Computed values

## C on O's site near the interface of amorphous Al2O3 on amorphous In3GaZn2O8, 0.3 Å into the amorphous Al2O3 from interface 1
TASK results
remark: one site in one model; shallow levels aren't counted; includes a wider rearrangement of the stack
stable charge state at the a-In₃GaZn₂O₈ VBM: 6 e
stable charge q with the Fermi energy at the amorphous In₃GaZn₂O₈ conduction-band edge: -2 e